Within AM05, Ag substituting for Mg in MgHgSe2 (space group I-42d) (1 in 10) (remark: doubtful: it includes the strain energy of another functional's geometry) is found to have a substitution energy of 2.96 eV. Li4MgZnCd2As4 (space group I-42m) was studied in DFT (PBEsol), where its density equals 4.628 g/cm³, its mean distance to the nearest neighbour equals 2.612 Å, its lattice constant a equals 6.137 Å, its lattice constant c equals 12.23 Å, its mean distance from Mg to its 4 nearest neighbours equals 2.656 Å and its mean distance from Zn to its 4 nearest neighbours equals 2.564 Å. Within r2SCAN meta-GGA, CdSn4Te5(110) (space group I4) (13.9 Å slab) (remark: doubtful: it includes the strain energy of another functional's geometry) is found to have a surface energy of 0.26 J/m2. Within r2SCAN meta-GGA, Ti3InS6(11-20) (space group R-3) (11.6 Å slab) is found to have a mean distance to the nearest neighbour of 2.405 Å, a distance between the film's outermost nuclei of 11.32 Å and a shortest distance between two atoms of 2.279 Å. Within HISS, TlMnSbI6(11-20) (space group P312) (15.0 Å slab) is found to have a largest spin moment on one atom of 4.726 μB. Within HSEsol, Zr3SiN(100) (space group Cmcm) (3.4 Å slab) (remark: doubtful: it includes the strain energy of another functional's geometry) is found to have a surface energy of 2.17 J/m2. VPd5Au2(100) (space group I4/mmm) (7.9 Å slab) was studied in r2SCAN meta-GGA, where its density of states within about 0.2 eV of the Fermi level equals 0.693 states/eV per atom, its spin polarisation near the Fermi level equals 44.83 % and its largest spin moment on one atom equals 1.357 μB. The (10-10) surface plane of Cu5Si (pentacopper silicide) (space group P-62m) (15.2 Å slab) was studied in DFT (PBEsol), where its surface energy equals 1.76 J/m2.